## Ba3SrF4I4, ultrathin sheet
DFT-r2SCAN results
remark: doubtful
IP: 7.1 eV

## Rh3Te4 (0 0 1) surface in No. 12, 11.8 Å film
AM05 results
remark: doubtful: it includes the strain energy of another functional's geometry
surface energy γ: 1.1 J m-2

## Cs2SnBr2I4 in Imm2, (110) surface, 13.7 Å film
DFT-PBE results
E_vac − E_CBM: 5.1 eV

## TiHfCN in R3m, neutral Ti vacancy, 28-atom cell, from the pure elements
PET-OMat-S (machine-learned potential) results
defect formation enthalpy ΔHf: 5.2 eV

## SrCa in No. 123
AM05 results
mean atomic volume: 48 Å³/atom

## wurtzite aluminum arsenide (11-20) surface, 8.0 Å film
DFT-r2SCAN results
E_vac − E_CBM: 3.8 eV
measured: AlAs (zincblende, F-43m): electron affinity = 3.5 eV (298 K)

## PZT 50/50 (Pb2ZrTiO6) in No. 99, Nb dopant on a Zr site, 1 in 4
DFT-PBEsol results
substitutional energy: 2.0 eV

## TaNb2N3 in No. 187, Mo dopant on a Ta site, 1 in 4
DFT-PBEsol results
substitutional energy: 1.3 eV